First-principles data

## Sr2SbCl (space group R-3m)
AM05 results
elastic constant C13: 18.84 GPa
elastic constant C33: 27.88 GPa
elastic constant C44: 18.07 GPa
Poisson's ratio (Hill average): 0.268
longitudinal speed of sound in a polycrystal: 3.365 km/s
transverse speed of sound in a polycrystal: 1.895 km/s

## InNiAu2 (space group I-4m2)
PBEsol results
elastic constant C13: 139.8 GPa
elastic constant C33: 184.7 GPa
elastic constant C44: 37.27 GPa
Drude plasma energy (mean over directions): 6.291 eV
Drude plasma energy (in the basal plane): 5.619 eV
Drude plasma energy (along c): 7.455 eV

## CuMnSrP2 (space group I-4m2)
PBEsol results
remark: not the ground state
elastic constant C13: 46.47 GPa
elastic constant C33: 66.15 GPa
elastic constant C44: 43.05 GPa
largest spin moment on one atom: 2.613 μB
Poisson's ratio (Hill average): 0.244
longitudinal speed of sound in a polycrystal: 4.703 km/s

## Li4ZrS4 (space group I-42m)
PBEsol results
elastic constant C13: 18.00 GPa
elastic constant C33: 29.58 GPa
elastic constant C44: 10.72 GPa
Poisson's ratio (Hill average): 0.284
longitudinal speed of sound in a polycrystal: 4.554 km/s
transverse speed of sound in a polycrystal: 2.500 km/s

## In2MgGeN4 (space group I-42m)
PBEsol results
elastic constant C13: 122.9 GPa
elastic constant C33: 175.7 GPa
elastic constant C44: 101.3 GPa
Poisson's ratio (Hill average): 0.302
longitudinal speed of sound in a polycrystal: 6.284 km/s
transverse speed of sound in a polycrystal: 3.346 km/s

## YInGa2N4 (space group I-4)
PBEsol results
elastic constant C13: 132.7 GPa
elastic constant C33: 162.5 GPa
elastic constant C44: 82.00 GPa
Poisson's ratio (Hill average): 0.347
longitudinal speed of sound in a polycrystal: 6.018 km/s
transverse speed of sound in a polycrystal: 2.916 km/s

## ZnRh2Si (space group P4/mmm)
PBEsol results
elastic constant C13: 182.3 GPa
elastic constant C33: 220.3 GPa
elastic constant C44: 94.95 GPa
Drude plasma energy (mean over directions): 5.357 eV
Drude plasma energy (in the basal plane): 5.022 eV
Drude plasma energy (along c): 5.971 eV

## Mg2SrS3 (space group P-3m1)
r2SCAN results
elastic constant C13: 39.48 GPa
elastic constant C33: 134.4 GPa
elastic constant C44: 45.95 GPa
Poisson's ratio (Hill average): 0.244
longitudinal speed of sound in a polycrystal: 6.327 km/s
transverse speed of sound in a polycrystal: 3.680 km/s

## SnSc2MgN4 (space group I-42m)
HSE06 results
elastic constant C13: 122.7 GPa
elastic constant C33: 179.6 GPa
elastic constant C44: 78.94 GPa
Poisson's ratio (Hill average): 0.333
longitudinal speed of sound in a polycrystal: 7.076 km/s
transverse speed of sound in a polycrystal: 3.545 km/s

## MgNaBN2 (space group I-4m2)
PBEsol results
elastic constant C13: 54.29 GPa
elastic constant C33: 110.7 GPa
elastic constant C44: 6.98 GPa
Poisson's ratio (Hill average): 0.407

## AlIn5P6 (space group P3m1)
PBEsol results
elastic constant C13: 38.10 GPa
elastic constant C33: 138.4 GPa
elastic constant C44: 27.56 GPa
Poisson's ratio (Hill average): 0.293
Vickers hardness (empirical estimate): 5.037 GPa
longitudinal speed of sound in a polycrystal: 5.065 km/s

## Zn2CuAg (space group I-4m2)
PBEsol results
elastic constant C13: 97.30 GPa
elastic constant C33: 161.7 GPa
elastic constant C44: 56.83 GPa
Drude plasma energy (mean over directions): 8.508 eV
Drude plasma energy (in the basal plane): 9.250 eV
resistivity times mean free path, ρλ (mean over directions): 8.881 10⁻¹⁶ Ω m²

## Al3IrCo2 (space group P4/mmm)
PBEsol results
elastic constant C13: 140.9 GPa
elastic constant C33: 354.5 GPa
elastic constant C44: 143.9 GPa
largest spin moment on one atom: 0.158 μB
Poisson's ratio (Hill average): 0.258
longitudinal speed of sound in a polycrystal: 6.421 km/s

## BaSrCuGa (space group R3m)
PBEsol results
elastic constant C13: 8.62 GPa
elastic constant C33: 20.03 GPa
elastic constant C44: 3.35 GPa
Drude plasma energy (mean over directions): 2.438 eV
Drude plasma energy (in the basal plane): 2.556 eV
resistivity times mean free path, ρλ (mean over directions): 32.34 10⁻¹⁶ Ω m²

## Y2O2ClBr (space group P4mm)
SOGGA results
elastic constant C13: 38.24 GPa
elastic constant C33: 24.08 GPa
elastic constant C44: 30.58 GPa
Poisson's ratio (Hill average): 0.228
longitudinal speed of sound in a polycrystal: 4.023 km/s
transverse speed of sound in a polycrystal: 2.389 km/s

## WHfLi2O6 (space group R-3)
PBEsol results
elastic constant C13: 103.2 GPa
elastic constant C33: 245.1 GPa
elastic constant C44: 102.4 GPa
Poisson's ratio (Hill average): 0.239
longitudinal speed of sound in a polycrystal: 5.941 km/s
transverse speed of sound in a polycrystal: 3.478 km/s

## MgLiKSe2 (space group I-4m2)
PBEsol results
elastic constant C13: 10.80 GPa
elastic constant C33: 40.68 GPa
elastic constant C44: 3.90 GPa
Poisson's ratio (Hill average): 0.309

## MgSnSb2 (space group I-42d)
PBEsol results
elastic constant C13: 32.61 GPa
elastic constant C33: 52.98 GPa
elastic constant C44: 21.77 GPa
Poisson's ratio (Hill average): 0.323
longitudinal speed of sound in a polycrystal: 3.599 km/s
transverse speed of sound in a polycrystal: 1.839 km/s

## Sc4SSe3Te2 (space group R3m)
rVV10 results
elastic constant C13: 15.59 GPa
elastic constant C33: 47.03 GPa
elastic constant C44: 10.15 GPa
Poisson's ratio (Hill average): 0.274

## Al4Ga2P3As3 (space group P3m1)
PBEsol results
elastic constant C13: 37.90 GPa
elastic constant C33: 164.1 GPa
elastic constant C44: 34.35 GPa
Poisson's ratio (Hill average): 0.268
Vickers hardness (empirical estimate): 6.445 GPa
longitudinal speed of sound in a polycrystal: 6.093 km/s

## Cd2Mg2CsP3 (space group P4mm)
PBEsol results
elastic constant C13: 13.98 GPa
elastic constant C33: 43.74 GPa
elastic constant C44: 11.72 GPa
Poisson's ratio (Hill average): 0.248
longitudinal speed of sound in a polycrystal: 3.776 km/s
transverse speed of sound in a polycrystal: 2.187 km/s

## RuCaSi2 (space group P4/mmm)
HSE06 results
elastic constant C13: 78.41 GPa
elastic constant C33: 215.9 GPa
elastic constant C44: 71.17 GPa
Poisson's ratio (Hill average): 0.247
longitudinal speed of sound in a polycrystal: 6.588 km/s
transverse speed of sound in a polycrystal: 3.820 km/s

## CaGeTe2 (space group R-3m)
LDA results
elastic constant C13: 36.61 GPa
elastic constant C33: 84.56 GPa
elastic constant C44: 47.34 GPa
Poisson's ratio (Hill average): 0.230
longitudinal speed of sound in a polycrystal: 4.170 km/s
transverse speed of sound in a polycrystal: 2.469 km/s

## Na2SrAsF (space group P4/mmm)
LDA results
elastic constant C13: 14.65 GPa
elastic constant C33: 99.06 GPa
elastic constant C44: 24.68 GPa
Poisson's ratio (Hill average): 0.204
longitudinal speed of sound in a polycrystal: 4.905 km/s
transverse speed of sound in a polycrystal: 2.990 km/s